crystal & symmetry & method & remark & net magnetization [μ_B/atom] \\
\hline
Ti₆V₄Fe₃Ir₃Bi₂ & No. 119 & DFT (r2SCAN) & the magnetic order is undecided & 0.00 \\